Calculated properties

Within WC, TaPtSi (F-43m) (remark: doubtful: it includes the strain energy of another functional's geometry) is found to have a formation energy per atom of -0.32 eV/atom.
Within MS0, Pb2ZnS2Se (Cmc21) (remark: doubtful: it includes the strain energy of another functional's geometry) is found to have a formation energy per atom of -0.47 eV/atom.
Within r2SCAN+D3(BJ), MgAl2Se4 (R-3m) is found to have a formation energy per atom of -1.14 eV/atom.
Within PET-OMat-S (machine-learned potential), In3Au2P5 (P4/mmm) is found to have a formation energy per atom of 0.15 eV/atom.